DFT results

Within TASK, a Si vacancy near the interface between SiO2 and relaxed Si0.5Ge0.5(001) (Si0.5Ge0.5 side of interface 2, d = 8.9 Å, NN = 2 Ge + 2 Si) (remark: one site in one model; one charge is only metastable; the same calculation in HSE06 missed its lab check) is found to have a transition level above valence band of Si0.5Ge0.5 (+1/0) of -0.22 eV.